Calculated properties

With r2SCAN+U, we obtain for Ba₄Fe₃MoO₁₂ in P4/mmm, #123 a NV (300 K) of 4.6e+19 per cm³, a separation of the two highest valence bands in the VBM spin channel of 0.17 eV and a magnitude of the VBM offset between spin channels of 0.06 eV. Calculations on sodium aurate (NaAuO₂) in Cmcm, #63 with DFT (r2SCAN) yield a hole effective mass along c of 1.3 mₑ, a m*h,a of 3.0 mₑ and a hole effective mass along the b axis of 4.5 mₑ. With DFT (r2SCAN), we obtain for InO₆ScTl₂ in R3, #146 an In quadrupolar coupling constant CQ (absolute value) of 37.8 MHz and a maximum indium nuclear quadrupole resonance (NQR) frequency of 6.30 MHz. Calculations on SrMnOS in Pnma with DFT (r2SCAN) yield a total magnetic moment per atom of 0.0 Bohr magnetons per atom.